{"compound": "VMo2TaS8", "space_group": "Pmm2", "method": "DFT (PBEsol)", "electronic density of states near the Fermi level (within about 0.4 eV) [states/eV per atom]": 0.513}
{"compound": "Sn2Ba4SiGe9", "space_group": "Cm, #8", "method": "PET-MAD-S 1.6 (machine-learned potential)", "vt (polycrystal) [km s⁻¹]": 1.968, "Debye temperature ΘD from the average sound velocity [K]": 217.8}
{"compound": "V8Ta3Ti", "space_group": "P3m1, #156", "system": "neutral vanadium vacancy (site 1 of 4), pure-element reservoirs, 36-atom supercell", "method": "GAM", "remark": "doubtful: it includes the strain energy of another functional's geometry", "energy of formation [eV]": 3.07}
{"compound": "In2CdGeN4", "space_group": "I-42m, #121", "system": "neutral native Cd interstitial, pure-element reservoirs, 32-atom supercell", "method": "DFT (PBEsol)", "energy of formation [eV]": 5.55}
{"compound": "MgCe2Si2", "space_group": "P4/mbm", "method": "r2SCAN meta-GGA", "remark": "doubtful: the average over energy may be far from the value at the Fermi level itself, and can even change the other way", "DOS spin polarization near EF [%]": 71.90}
{"compound": "Al9FeMg3Si5", "space_group": "P31m, #157", "method": "r2SCAN+SOC", "electronic density of states near the Fermi level (within about 0.4 eV) [states/eV per atom]": 0.215}
{"compound": "Co6FeMn5", "space_group": "Cmmm, #65", "method": "r2SCAN+rVV10", "electronic density of states near the Fermi level (within about 0.4 eV) [states/eV per atom]": 0.728, "DOS spin polarization near EF [%]": 59.76, "largest local spin magnetic moment μ_spin [μ_B]": 3.112}
{"compound": "In3Ru", "system": "film with its surfaces parallel to the (100) planes, thickness ≈ 10 Å, Al substituted for the outermost In", "method": "DFT (PBEsol)", "⟨dNN⟩ [Å]": 2.589, "vertical distance between the top and bottom atoms [Å]": 8.866, "substituent–host nearest-neighbor distance in the film [Å]": 2.422}
{"compound": "In2Cu3PdZr2", "space_group": "P-4m2, #115", "system": "neutral Pd vacancy, pure-element reservoirs, 32-atom supercell", "method": "HSE06 hybrid DFT", "remark": "doubtful: it includes the strain energy of another functional's geometry", "energy of formation [eV]": 2.00}
{"compound": "ordered W1.5Mo1.5Al", "space_group": "R32, #155", "method": "mTASK", "electronic density of states near the Fermi level (within about 0.4 eV) [states/eV per atom]": 0.357}
{"compound": "Mo2W3Ge2Si8(110) surface", "space_group": "C2/m, #12", "system": "7.8 Å thick", "method": "r2SCAN meta-GGA", "⟨dNN⟩ [Å]": 2.503, "z_max − z_min of the slab's atomic positions [Å]": 7.502, "minimum nearest-neighbour distance [Å]": 2.362}
{"compound": "InPt6Mg5(001) surface", "space_group": "Immm, #71", "system": "12.5 Å thick", "method": "r2SCAN meta-GGA", "work function φ [eV]": 4.24}